Calculated properties

r²SCAN+rVV10 predicts that LiAgCl2 (R-3m) (-1% uniaxial strain along [0001]) has a volume per atom of 18.7 Å^3/atom.

DFT (PBEsol) predicts that ReGa2 (P63/mmc) has a volume per atom of 15.8 Å^3/atom.